r2SCAN-L run on SnGeBi4Se8 (R3m) finished: hole mass (harmonic mean over directions) = 0.865 m_e, median energy of the optical transitions = 2.981 eV
mBJ run on Li4Sr4As3P (Pm) finished: hole mass (harmonic mean over directions) = 0.438 m_e
LAK run on MgIn2O4 (Cmce) finished: hole mass (harmonic mean over directions) = 0.775 m_e
rev-vdW-DF2 run on ScInTe3 (Cmc21) finished: hole mass (harmonic mean over directions) = 0.377 m_e
sX-LDA run on LiVRhTl (F-43m) (remark: doubtful) finished: hole mass (harmonic mean over directions) = 0.491 m_e
r2SCAN+D3(BJ) run on SO3 (P21/c), shear strain of +6.75% between the [001] and [010] directions finished: hole mass (harmonic mean over directions) = 3.701 m_e, median energy of the optical transitions = 11.61 eV, energy relative to the unstrained cell = 1.927 meV/atom, shear stress = 0.732 GPa
DFT-PBEsol run on Na2LiWO3Br3 (R3) (remark: doubtful) finished: hole mass (harmonic mean over directions) = 0.894 m_e
rev-vdW-DF2 run on Li2BeSnSe4 (I-4), at 1 GPa finished: hole mass (harmonic mean over directions) = 0.517 m_e
DFT-PBEsol run on Zn5SnS5Se (Pm) (remark: doubtful) finished: hole mass (harmonic mean over directions) = 0.648 m_e
rSCAN run on Li2MgBr4 (Cmmm) (remark: doubtful) finished: hole mass (harmonic mean over directions) = 1.042 m_e
DFT-PBEsol run on ordered MgSe0.125Te0.875 (Pmm2), +3% [010] uniaxial strain finished: hole mass (harmonic mean over directions) = 0.423 m_e, energy relative to the unstrained cell = 2.882 meV/atom, uniaxial stress, positive in tension = 0.940 GPa
DFT-r2SCAN run on Cs4K2SbP (P-6m2), +1% uniaxial strain along [0001] (remark: doubtful) finished: hole mass (harmonic mean over directions) = 1.583 m_e
rMS-RPBEl run on Rb2ZnHgF6 (Fm-3m) (remark: doubtful) finished: hole mass (harmonic mean over directions) = 1.003 m_e
vdW-DF-cx run on Mg2PbZnTe4 (Cm) (remark: doubtful: this method may have relaxed the cell to another structure than the given one) finished: hole mass (harmonic mean over directions) = 0.565 m_e
r2SCAN+rVV10 run on CF2OS (P21/c), biaxial ε∥ = -2.25%, (010) plane (remark: doubtful) finished: hole mass (harmonic mean over directions) = 3.084 m_e
DFT-r2SCAN run on NaScAg2Cl6 (R3), at 6 GPa (remark: doubtful) finished: hole mass (harmonic mean over directions) = 4.942 m_e
DFT-PBEsol run on α-SrSiO3 (C2/c), biaxial ε∥ = -0.5%, (010) plane (remark: doubtful) finished: hole mass (harmonic mean over directions) = 3.956 m_e
DFT (LDA) run on BaPdS2 (Cmcm), biaxial ε∥ = -2%, (001) plane (remark: doubtful) finished: hole mass (harmonic mean over directions) = 1.333 m_e
DFT (LDA) run on InTlCl6 (R-3) (remark: doubtful) finished: hole mass (harmonic mean over directions) = 1.098 m_e
rVV10 run on gamma-TeO2, +1% [001] uniaxial strain finished: hole mass (harmonic mean over directions) = 2.966 m_e, energy relative to the unstrained cell = 0.227 meV/atom, uniaxial stress, positive in tension = 0.419 GPa
optB88-vdW run on Ta2MoO8 (Cmm2), P = 10 GPa finished: hole mass (harmonic mean over directions) = 2.222 m_e
GLLB-SC run on Mg3TeSe2 (Immm), biaxial ε∥ = +1%, (010) plane finished: hole mass (harmonic mean over directions) = 0.547 m_e
DFT-PBEsol run on AlPO4 (P6422), biaxial ε∥ = -2%, (0001) plane (remark: doubtful) finished: hole mass (harmonic mean over directions) = 2.531 m_e
DFT-r2SCAN run on KNaThCl6 (Cm) finished: hole mass (harmonic mean over directions) = 4.070 m_e